formula & symmetry & theory & result \\
\hline
CsBaSbF$_6$ & P3 & r2SCAN meta-GGA & hole mass (along c) 3.4 m_e \\
BaYCuSe$_3$ & P2$_1$/m & r2SCAN+rVV10 & hole mass (along b) 0.47 m_e; hole mass (at 14° from [101]) 5.8 m_e; hole mass (at 12° from [10−1]) 28 m_e \\
HfVF$_6$ & C2/m & r2SCAN+U & hole mass (at 2° from the normal to the bc plane) 16 m_e; hole mass (along b) 21 m_e; hole mass (at 2° from c) 22 m_e \\
BaMgBiH & P3m1 & r2SCAN+rVV10 & hole mass (in the ab plane) 0.53 m_e; hole mass (along c) 2.3 m_e \\
ZnAl$_4$As$_4$Se & R3m & r2SCAN meta-GGA & hole mass (in the ab plane) 0.59 m_e; hole mass (along c) 14 m_e \\
CuNiI$_4$ & C2 & r2SCAN+U+rVV10 & hole mass (along c) 0.93 m_e; hole mass (along b) 3.2 m_e; hole mass (normal to the bc plane) 5.0 m_e \\
CaTaBO$_5$ & C2/c & r2SCAN meta-GGA & hole mass (at 6° from [101]) 2.4 m_e; hole mass (at 13° from [10−1]) 4.0 m_e; hole mass (along b) 4.3 m_e \\
Cs$_2$H$_2$SiP$_4$O$_{14}$ & P$\bar{1}$ & r2SCAN meta-GGA & hole mass (along b) 2.4 m_e; hole mass (at 23° from a) 32 m_e \\
Li$_5$MnN$_4$ & Pmmn & r2SCAN meta-GGA & hole mass (along a) 1.1 m_e; hole mass (along b) 1.3 m_e; hole mass (along c) 2.6 m_e \\
Ca$_2$HgF$_6$ & Immm & r2SCAN meta-GGA & hole mass (along a) 2.1 m_e; hole mass (along b) 3.5 m_e \\
K$_4$Na$_3$AgCl$_8$ & R$\bar{3}$m & r2SCAN+rVV10 & hole mass (in the ab plane) 9.1 m_e; hole mass (along c) 21 m_e \\
Rb$_2$NaBO$_3$ & C2 & r2SCAN meta-GGA & hole mass (at 3° from the normal to the bc plane) 33 m_e \\
C$_{14}$H$_{11}$NO$_2$ & P$\bar{1}$ & r2SCAN+rVV10 & hole mass (at 7° from the normal to the ab plane) 3.1 m_e; hole mass (at 5° from [1−10]) 17 m_e; hole mass (at 8° from [110]) 39 m_e \\
Ba4GeSiS8 & Pmc21 & r2SCAN+rVV10 & hole mass (along a) 0.67 m_e; hole mass (along b) 2.1 m_e; hole mass (along c) 3.2 m_e \\
K$_2$Zn$_2$MnTe$_4$ & C2/m & r2SCAN+rVV10 & hole mass (along b) 0.20 m_e; hole mass (at 25° from [101]) 41 m_e \\
CeSe2Br2 & C2/m & r2SCAN+rVV10 & hole mass (along [101]) 1.1 m_e; hole mass (along [10−1]) 15 m_e \\
CaHfSi$_2$O$_7$ & C2 & r2SCAN meta-GGA & hole mass (at 4° from [10−1]) 2.5 m_e; hole mass (along b) 4.5 m_e; hole mass (at 25° from [101]) 5.2 m_e \\
Bi24V2O41 & P222 & r2SCAN meta-GGA & hole mass (along b) 0.61 m_e; hole mass (along a) 3.8 m_e \\
Sr2Mn2O5 & Cmmm & r2SCAN+U & hole mass (along b) 0.28 m_e; hole mass (along a) 1.4 m_e; hole mass (along c) 8.7 m_e \\
zinc aluminum sulfide & I$\bar{4}$2m & r2SCAN meta-GGA & hole mass (in the ab plane) 0.82 m_e; hole mass (along c) 2.8 m_e \\
C$_{34}$H$_{28}$N$_6$O$_2$ & P$\bar{1}$ & r2SCAN+rVV10 & hole mass (at 10° from [01−1]) 1.9 m_e; hole mass (at 9° from [011]) 6.0 m_e; hole mass (at 4° from the normal to the bc plane) 25 m_e \\
KNaO & P4/nmm & r2SCAN meta-GGA & hole mass (in the ab plane) 3.6 m_e; hole mass (along c) 8.1 m_e \\
zinc diselenite & C2/c & r2SCAN meta-GGA & hole mass (at 9° from [10−1]) 1.7 m_e; hole mass (at 11° from [101]) 2.3 m_e; hole mass (along b) 3.7 m_e \\
Ba$_4$SnAs$_4$ & P4$_2$/nmc & r2SCAN+rVV10 & hole mass (in the ab plane) 0.70 m_e; hole mass (along c) 4.7 m_e \\
C$_7$H$_3$N$_4$I & P2$_1$ & r2SCAN+rVV10 & hole mass (at 2° from the normal to the ab plane) 1.4 m_e; hole mass (along b) 3.5 m_e; hole mass (at 2° from a) 3.8 m_e \\
MgHfN$_2$ & R$\bar{3}$m & r2SCAN meta-GGA & hole mass (in the ab plane) 0.71 m_e; hole mass (along c) 1.1 m_e \\
RaSrI4 & R-3m & r2SCAN+rVV10 & hole mass (in the ab plane) 0.77 m_e; hole mass (along c) 0.85 m_e \\
C$_2$H$_7$N$_7$ & Pnma & r2SCAN+rVV10 & hole mass (along b) 2.5 m_e \\
Li$_4$MnO$_4$ & P$\bar{1}$ & r2SCAN+U & hole mass (at 5° from [01−1]) 1.7 m_e; hole mass (at 8° from a) 4.0 m_e; hole mass (at 22° from [1−1−1]) 8.1 m_e \\
Pb2US4I & C2/m & r2SCAN+rVV10 & hole mass (along b) 0.58 m_e; hole mass (at 9° from the normal to the bc plane) 0.65 m_e; hole mass (at 9° from c) 3.0 m_e \\
KB$_5$O$_7$(OH)$_2$ & P2$_1$/c & r2SCAN meta-GGA & hole mass (at 17° from the normal to the ab plane) 5.0 m_e; hole mass (along b) 8.4 m_e; hole mass (at 17° from a) 13 m_e \\
(C2H5N4)(NO3) & Cc & r2SCAN+rVV10 & hole mass (at 8° from a) 7.5 m_e; hole mass (along b) 28 m_e; hole mass (at 8° from the normal to the ab plane) 40 m_e \\